Simulation summary

compound; space group; functional; remark; bulk elastic modulus [GPa]
Ba2CaRuO6; Fm-3m; MACE-MPA-0 (machine-learned potential); not the ground state; 109